Calculated properties

Pm-3m SrTiO3(110) on I4/mmm Bi2O2Se(103) by r²SCAN+rVV10 -> W<sub>sep</sub> 1.18 J m⁻², shortest film–substrate distance 1.87 angstrom, interface dipole potential step ΔV -0.0509 eV
Cu<sub>2</sub>SiSe<sub>3</sub>(010) [Cc] with a GaP(110) [F-43m] overlayer by r²SCAN+rVV10 with HSE06 band edges -> valence band step from Cu<sub>2</sub>SiSe<sub>3</sub> to GaP -0.528 eV, conduction band step from Cu<sub>2</sub>SiSe<sub>3</sub> to GaP 0.272 eV
SiB3 (space group Imma) by r²SCAN -> bulk modulus B<sub>0</sub> 163 GPa
Nb(100)/single-layer ZrS<sub>2</sub> by r²SCAN+rVV10 with HSE06 band edges (remark: the sheet didn't stay whole; this method failed a lab check: a barrier's change between two contacts, against spectra) -> electron barrier height 0.617 eV, hole barrier height 1.37 eV
film of KMgH<sub>3</sub>(100) [Pm-3m] on Cu<sub>2</sub>ZnSnS<sub>4</sub>(100) [I-4] by r²SCAN+rVV10 -> W<sub>sep</sub> 1.13 J m⁻², shortest film–substrate distance 1.38 angstrom, interface dipole potential step ΔV -2.61 eV
R-3m RbErS2(0001) on Ibam Ba2ZnBi2(110) by r²SCAN+rVV10 -> W<sub>sep</sub> 0.642 J m⁻², shortest film–substrate distance 3.12 angstrom, interface dipole potential step ΔV -2.70 eV
HgCdTe<sub>2</sub>(001) [P-4m2] [zincblende (100)] with a CuNbO<sub>3</sub>(110) [C2/m] overlayer by r²SCAN+rVV10 with HSE06 band edges -> valence band step from HgCdTe<sub>2</sub> to CuNbO<sub>3</sub> -1.39 eV, conduction band step from HgCdTe<sub>2</sub> to CuNbO<sub>3</sub> 0.421 eV
film of CsAgO(101) [I4/m] on Ta<sub>3</sub>N<sub>5</sub>(001) [Cmcm] by r²SCAN+rVV10 -> W<sub>sep</sub> 1.04 J m⁻², shortest film–substrate distance 1.97 angstrom, interface dipole potential step ΔV -2.36 eV